Simulation summary

[r2SCAN+rVV10] β-Si3N4(0001) terminated with 6.0 NH2 and 6.0 NH groups per nm², reaction N-H* + Al(OiPr)3 → N-Al(OiPr)2* + iPrOH (first ligand exchange), 1.50 nm² supercell: TS bond length of the new H-O bond = 1.14 angstrom, TS bond length of the new Al-N bond = 1.89 angstrom, saddle-point distance R(N···H) of the bond broken in the reaction = 1.44 angstrom, saddle-point distance R(Al···O) of the bond broken in the reaction = 1.87 angstrom, TS imaginary frequency (lower bound) = 867 cm-1